Simulation summary

A surface O atom (bonded to Si, and to Mo of the adsorbate; 0.1 Å above the adsorbate-free surface's top heavy atom) beside the adsorbed product of the step O-MoOCl3* + H2S → O-MoOCl2(SH)* + HCl (earlier: MoOCl4 binds at O-H and loses Cl as HCl) on hydroxylated α-cristobalite SiO2(101) (single silanols, 4.9 OH/nm²) (coverage 0.61 per nm²) was studied in r²SCAN ΔSCF on r²SCAN+rVV10 geometries (remark: its lab check passed, but had no case like this; the product may have lower forms), where its O 1s BE shift from the substrate line (initial-state part only) equals 1.36 eV.